Calculated properties

formula  symmetry  system  functional  remark  result
Pt2Si  I4/mmm  -  mBEEF  -  DOS near EF (about ±0.4 eV) 0.273 states/eV per atom
monoclinic Y₄RuIr  C2/c, monoclinic  neutral v_Ru defect, supercell size: 24 atoms  HSE  -  DOS near EF (about ±0.4 eV) 0.711 states/eV per atom
monoclinic MgRuO₄  P2₁/c, monoclinic  -  WC  -  DOS near EF (about ±0.4 eV) 0.658 states/eV per atom
ZrNbPd12Sb2  I4/mmm  -  rev-vdW-DF2  -  DOS near EF (about ±0.4 eV) 0.509 states/eV per atom
Fe2Co2Al7  C2/m  Ni substituting for Fe, 1 in 6  HSE  doubtful: the run may have ended in a false, metastable or unconverged electronic or spin state  DOS near EF (about ±0.4 eV) 0.164 states/eV per atom; spin polarization ratio near the Fermi energy 11.65 %; net spin magnetic moment per cell 14.93 Bohr magnetons; largest atomic spin magnetic moment 2.433 Bohr magnetons
trigonal CsRbHgF₆  P3m1, trigonal  neutral Fᵢ defect, supercell size: 27 atoms  GGA-PBEsol  doubtful: the cells may differ in a second way, such as a distortion that only some of them made, so their differences needn't come from the stated change  DOS near EF (about ±0.4 eV) 0.512 states/eV per atom
cubic TiRh₃  Pm3̄m, cubic  Mg_Rh defect, 1/24 substitution  HISS  -  DOS near EF (about ±0.4 eV) 0.514 states/eV per atom
trigonal HfTi₄NbN₆  P3m1, trigonal  neutral Hf_Ti defect (site 1 of 4), supercell size: 48 atoms  HSE  -  DOS near EF (about ±0.4 eV) 0.330 states/eV per atom
La5Pt2Sn  Fmmm  neutral Sn-on-Pt antisite (site 2 of 2), 32-atom cell  r²SCAN+SOC  -  DOS near EF (about ±0.4 eV) 0.969 states/eV per atom
cubic MgY₃N  Pm3̄m, cubic  neutral Oᵢ defect, supercell size: 40 atoms  r²SCAN  -  DOS near EF (about ±0.4 eV) 0.711 states/eV per atom
La6RhSb2  P31m  -  HISS  -  DOS near EF (about ±0.4 eV) 0.988 states/eV per atom
rhombohedral HfNb₃WC₅  R3m, rhombohedral  vanadium substitutional on Hf, 1/4 substitution  HISS  doubtful: the cells may differ in a second way, such as a distortion that only some of them made, so their differences needn't come from the stated change  DOS near EF (about ±0.4 eV) 0.268 states/eV per atom
orthorhombic Ca₂Ir₄ZnGe₃  C222, orthorhombic  -  HSE  -  DOS near EF (about ±0.4 eV) 0.288 states/eV per atom
NbW3Mo2  P4/mmm  neutral W vacancy (next to 4 Mo and 4 W), 24-atom cell  DFT-LDA  -  DOS near EF (about ±0.4 eV) 0.678 states/eV per atom
tetragonal CaCuAsF  P4/nmm, tetragonal  -  r²SCAN  -  DOS near EF (about ±0.4 eV) 0.375 states/eV per atom
hexagonal WRh₃  P6₃/mmc, hexagonal  Ta_W defect, 1/6 substitution  r²SCAN  -  DOS near EF (about ±0.4 eV) 0.658 states/eV per atom
tetragonal PtNi₂Al₃  P4/mmm, tetragonal  -  DFT-LDA  -  DOS near EF (about ±0.4 eV) 0.396 states/eV per atom
Y2Pt2In3  C2/m  neutral Pt vacancy, 28-atom cell  r²SCAN  -  DOS near EF (about ±0.4 eV) 0.585 states/eV per atom
trigonal Zr₃Co₂In₃  P31m, trigonal  -  HSE  -  DOS near EF (about ±0.4 eV) 0.362 states/eV per atom
Zr5CdPb3  P63/mcm  neutral Cd-on-Pb antisite, 36-atom cell  r²SCAN  -  DOS near EF (about ±0.4 eV) 0.784 states/eV per atom
monoclinic Sr₂Mg₂Zn₃CuSi₄  Cm, monoclinic  -  r²SCAN  -  DOS near EF (about ±0.4 eV) 0.266 states/eV per atom; alloy formation enthalpy from the P3̄m1 parent compounds SrMgZn₂Si₂ and SrMgCu₂Si₂ 2.262 meV per atom
tetragonal Hf₃TaFe₄  P4/mmm, tetragonal  neutral v_Hf defect (site 2 of 2), supercell size: 32 atoms  GGA-PBEsol  -  DOS near EF (about ±0.4 eV) 0.605 states/eV per atom; largest atomic spin magnetic moment 0.465 Bohr magnetons
tetragonal V₃B₂  P4/mbm, tetragonal  -  MS1  -  DOS near EF (about ±0.4 eV) 0.369 states/eV per atom
LiIrBi2O6  R3  Pb substituting for Bi (site 1 of 2), 1 in 8  r²SCAN  -  DOS near EF (about ±0.4 eV) 0.424 states/eV per atom